Calculated properties

When Pd₅Al₆ (space group C2/m) is calculated with PBEsol (remark: doubtful: it relaxed to a cell whose proportions differ from the given one's by over 8%), the density of electronic states g(E) within roughly 0.4 eV on either side of the Fermi level is 0.314 states/eV per atom, the GH is 59.84 GPa, the polycrystalline Young's modulus (Hill) is 158.5 GPa, the νH is 0.325, the isotropic aggregate VP is 5.708 km s⁻¹ and the transverse acoustic velocity vT in polycrystalline form is 2.908 km s⁻¹.

When Cs₂LiAlCl₆ (space group P3̄m1) is calculated with PBEsol, the formation enthalpy is -1.92 eV per atom.

We ran EV93 on Ca₂ZnO₃ (space group Cmc2₁) and found that its calculated minimum direct band gap is 3.247 eV.

We ran r2SCAN on ZrVRh6 (space group P4/mmm) and found that its lattice constant a is 3.851 angstrom and its lattice parameter c is 7.717 angstrom.

When PdNiSi₂ (space group P2₁/m) is calculated with PBEsol, the calculated band gap is 0.00 eV.

We ran HSE06 on Ta₃Mo₃C₄(110) surface (space group P4mm) (4.4 Å thick film) (remark: doubtful: it includes the strain energy of another functional's geometry) and found that its surface energy σ is 1.80 J/m2.

When a sheet of CuBiSeTe (space group R3̄m) (layer count 1) is calculated with HSE06+D3, the ionization potential is 5.42 eV.

When neutral V_As (site 2 of 2) in Al₃N₂As (space group P3m1) (48 atoms per supercell) is calculated with r2SCAN+SOC, the density of electronic states g(E) within roughly 0.4 eV on either side of the Fermi level is 0.093 states/eV per atom.